We ran DFT (PBEsol) on a Nb dopant on a Zr site in cubic Zr₃InC (Pm-3m) (8.33% Nb-doped) (remark: doubtful: the cells may differ in a second way, such as a distortion that only some of them made, so their differences needn't come from the stated change) and found that its density of electronic states g(E) within roughly 0.4 eV on either side of the Fermi level is 0.556 states/eV per atom.

We ran OFR2 on a Ni dopant on an Al site in tetragonal MgLa₃Al₂ (P4/mmm) (site fraction 1/8) and found that its density of electronic states g(E) within roughly 0.4 eV on either side of the Fermi level is 0.799 states/eV per atom.

We ran WC on a neutral Zn vacancy (6-fold site) in LaAu9Zn3 (P-1) (26-atom cell) and found that its density of electronic states g(E) within roughly 0.4 eV on either side of the Fermi level is 0.331 states/eV per atom.

When cubic Ti₆Rh₇Al₁₆ (Fm-3m) is calculated with r2SCAN-L, the density of electronic states g(E) within roughly 0.4 eV on either side of the Fermi level is 0.561 states/eV per atom.

We ran HSE06 hybrid DFT on a neutral Ti-site vacancy (next to 6 N) in trigonal TiMoCN (P-3m1) (calculated in a cell of 32 atoms) and found that its density of electronic states g(E) within roughly 0.4 eV on either side of the Fermi level is 0.328 states/eV per atom.

We ran DFT (PBEsol) on a Hg dopant on an Al site in rhombohedral TiNb₂Ru₄Al (R-3m) (site fraction 1/4) and found that its density of electronic states g(E) within roughly 0.4 eV on either side of the Fermi level is 0.568 states/eV per atom.

When orthorhombic W₃ReSe₈ (Pmm2) is calculated with GFN1-xTB (tight binding) (remark: doubtful: it relaxed to a cell whose proportions differ from the given one's by over 8%), the density of electronic states g(E) within roughly 0.4 eV on either side of the Fermi level is 0.232 states/eV per atom.

We ran r2SCAN meta-GGA on orthorhombic Zr₃SnN (Cmcm) and found that its density of electronic states g(E) within roughly 0.4 eV on either side of the Fermi level is 0.467 states/eV per atom.

We ran DFT (PBEsol) on a neutral Sc vacancy (site 2 of 3) in YSc6N7 (Immm) (28-atom cell) and found that its density of electronic states g(E) within roughly 0.4 eV on either side of the Fermi level is 0.370 states/eV per atom.

When tetragonal Nb₃B₂ (P4/mbm) is calculated with HSE06 hybrid DFT, the density of electronic states g(E) within roughly 0.4 eV on either side of the Fermi level is 0.231 states/eV per atom.

When a neutral native Ga interstitial in orthorhombic Ba₂GaSi₃ (Fmmm) (calculated in a cell of 24 atoms) is calculated with HSE12s, the density of electronic states g(E) within roughly 0.4 eV on either side of the Fermi level is 0.446 states/eV per atom.

When neutral Pd on the Ir site in monoclinic IrPt₄Pd₃ (C2/m) (calculated in a cell of 32 atoms) is calculated with mBEEF, the density of electronic states g(E) within roughly 0.4 eV on either side of the Fermi level is 1.444 states/eV per atom.

We ran OFR2 on a Zr dopant on a Hf site (next to 10 Hf and 2 Si) in tetragonal Hf₈Si (I4/mmm) (site fraction 1/24) and found that its density of electronic states g(E) within roughly 0.4 eV on either side of the Fermi level is 1.010 states/eV per atom.

When a Hf dopant on a Mo site (next to 1 Mo, 3 Ta and 4 W) in trigonal Ta₂W₃Mo₄ (P-3m1) (site fraction 1/16) is calculated with r2SCAN meta-GGA, the density of electronic states g(E) within roughly 0.4 eV on either side of the Fermi level is 0.424 states/eV per atom.

When neutral Te on the Se site (site 2 of 3) in orthorhombic TaWSe₃Te (Imm2) (calculated in a cell of 24 atoms) is calculated with rVV10, the density of electronic states g(E) within roughly 0.4 eV on either side of the Fermi level is 0.521 states/eV per atom.

When rhombohedral Sc₂Rh₄ZnSn (R-3m) is calculated with HSE06 hybrid DFT, the density of electronic states g(E) within roughly 0.4 eV on either side of the Fermi level is 0.187 states/eV per atom.

We ran DFT (PBEsol) on a neutral In-site vacancy in tetragonal Nb₂Ru₃In (P4/mmm) (calculated in a cell of 24 atoms) and found that its density of electronic states g(E) within roughly 0.4 eV on either side of the Fermi level is 0.692 states/eV per atom.

We ran HSE06 hybrid DFT on a Zn dopant on a Co site in monoclinic LaRh₂CoB (P2/m) (site fraction 1/6) (remark: doubtful: the cell isn't fully relaxed) and found that its density of electronic states g(E) within roughly 0.4 eV on either side of the Fermi level is 0.289 states/eV per atom, its spin polarization near the Fermi level is -15.07 %, its total spin moment per cell is 7.916 μB and its maximum spin magnetic moment on a single atom is 1.840 μB.

When a W dopant on a Pt site in fluorite-type PtAl₂ (Fm-3m) (site fraction 1/8) is calculated with r2SCAN+SOC, the density of electronic states g(E) within roughly 0.4 eV on either side of the Fermi level is 0.450 states/eV per atom.

We ran AM05 on monoclinic Mg₃Lu₄Co₂ (P2/m) and found that its density of electronic states g(E) within roughly 0.4 eV on either side of the Fermi level is 0.865 states/eV per atom.

When CrTiCN (P-1) is calculated with BLYP, the density of electronic states g(E) within roughly 0.4 eV on either side of the Fermi level is 0.415 states/eV per atom and the maximum spin magnetic moment on a single atom is 2.008 μB.

When Hf3Nb3TiC7 (Cm) is calculated with MS0, the density of electronic states g(E) within roughly 0.4 eV on either side of the Fermi level is 0.242 states/eV per atom.

When an Au dopant on a Mo site (11-fold site) in monoclinic Mo₃Al₈ (C2/m) (11.1% Au-doped) is calculated with r2SCAN meta-GGA, the density of electronic states g(E) within roughly 0.4 eV on either side of the Fermi level is 0.252 states/eV per atom.

When a neutral Te-site vacancy (site 1 of 3) in a sheet of PtPdTe₃Se (calculated in a cell of 24 atoms) is calculated with rVV10, the density of electronic states g(E) within roughly 0.4 eV on either side of the Fermi level is 0.512 states/eV per atom.

When hexagonal Y₂Ni₃Cu (P6₃/mmc) is calculated with HSE06 hybrid DFT, the density of electronic states g(E) within roughly 0.4 eV on either side of the Fermi level is 0.397 states/eV per atom.

We ran SCAN+rVV10 on a neutral Si-site vacancy in orthorhombic Zr₃TaSi₂ (Fmm2) (calculated in a cell of 36 atoms) and found that its density of electronic states g(E) within roughly 0.4 eV on either side of the Fermi level is 0.517 states/eV per atom.

When tetragonal LaPdGeN (P4/nmm) is calculated with r2SCAN meta-GGA, the density of electronic states g(E) within roughly 0.4 eV on either side of the Fermi level is 0.364 states/eV per atom.

When a neutral Ge-site vacancy (next to 3 Au and 1 Ge) in monoclinic Ba₄Au₅Ge₃ (Cm) (calculated in a cell of 36 atoms) is calculated with r2SCAN meta-GGA, the density of electronic states g(E) within roughly 0.4 eV on either side of the Fermi level is 0.360 states/eV per atom.

When rhombohedral Pu₂ZnPd₃ (R-3m) is calculated with HSE06 hybrid DFT, the density of electronic states g(E) within roughly 0.4 eV on either side of the Fermi level is 0.416 states/eV per atom, the spin polarization near the Fermi level is 43.51 % and the maximum spin magnetic moment on a single atom is 5.187 μB.

When a Ga dopant on a Zn site in tetragonal TaRh₂Zn (I4/mmm) (site fraction 1/8) is calculated with r2SCAN meta-GGA, the density of electronic states g(E) within roughly 0.4 eV on either side of the Fermi level is 0.317 states/eV per atom.

We ran HSE06 hybrid DFT on a substitutional vanadium atom in fcc Cu (site fraction 1/27) and found that its density of electronic states g(E) within roughly 0.4 eV on either side of the Fermi level is 0.279 states/eV per atom, its spin polarization near the Fermi level is 2.77 %, its total spin moment per cell is 3.098 μB and its maximum spin magnetic moment on a single atom is 2.456 μB.

We ran DFT (PBEsol) on an Ag dopant on a Pt site in cubic PtCu₃ (Pm-3m) (site fraction 1/8) and found that its density of electronic states g(E) within roughly 0.4 eV on either side of the Fermi level is 0.416 states/eV per atom.